Computed values

CdRh2O4 (space group Fd-3m, #227) by G0W0 with the Bethe-Salpeter equation (from r2SCAN) → calculated E_g^opt (G0W0+BSE) 1.91 eV, G0W0-BSE energy of the first direct exciton 1.91 eV, calculated binding energy of the exciton associated with the optical gap 0.26 eV
K2SrBr3Cl (space group C2) by G0W0 with the Bethe-Salpeter equation (from r2SCAN) (remark: estimated for the indirect exciton, with the direct one at 6.51 eV) → calculated E_g^opt (G0W0+BSE) 6.43 eV
SrBi2O6 (space group P-31m, #162) by G0W0 with the Bethe-Salpeter equation (from r2SCAN) (remark: estimated for the indirect exciton, with the direct one at 2.87 eV) → calculated E_g^opt (G0W0+BSE) 2.67 eV [experiment: optical gap = 2.0 eV (diffuse reflectance)]